Calculations on a (110)-oriented surface of ordered AgCl0.5Br0.5 (space group Fmm2) (slab thickness = 8.1 Å) with HSE06 yield a surface formation energy of 0.1 J/m². Calculations on neutral V_Al (next to 6 Al and 6 Ga) in ordered Ga0.4Al0.6 (space group R-3m) (supercell of 65 atoms, under aluminum-rich conditions) with LDA (remark: doubtful: it includes the strain energy of another functional's geometry) yield a formation enthalpy of 0.3 eV. Calculations on a neutral Al-on-Ga antisite (site 1 of 2) in Ga4Al3As7 (space group P1) (42-atom cell) with HSE06 yield a calculated largest energy gap near the Fermi level of 2.069 eV and a calculated E_LUMO − E_HOMO of 2.069 eV. With rMS-RPBEl, we obtain for a neutral Na vacancy in NaLiBe2As2 (space group P-3m1) (54-atom cell, from the pure elements) (remark: doubtful: it includes the strain energy of another functional's geometry) a formation enthalpy of 1.9 eV. With r2SCAN, we obtain for La2RuNi3Si4 (space group P-4m2) a unit cell dimension a of 4.064 Å and a cell length c of 9.917 Å. With r2SCAN+D3(BJ), we obtain for an atomically thin sheet of Cu2SnCl6 (space group R3) (2-layer) (remark: doubtful) a valence band maximum below the vacuum level of 6.0 eV. With PBEsol, we obtain for neutral Ca_i in CaIn2TiO6 (space group R3) (40 atoms per supercell) (remark: doubtful: the moment doesn't fit the electron count, so bands are partly filled on this k-mesh) a net magnetic moment of the simulation cell (spin only) of 1.481 μB and a maximum local spin moment of 0.452 μB. Calculations on neutral Ge_i in PdNi7Ge2Si6 (space group Pm) (pure-element reservoirs, 32-atom supercell) with HSE06 (remark: doubtful: it includes the strain energy of another functional's geometry) yield a formation enthalpy of 3.6 eV.